HgZnTe2 (P-4m2) by revPBE+D3(BJ) (remark: without LO-TO splitting) => highest-frequency Γ mode without LO–TO splitting 184 cm⁻¹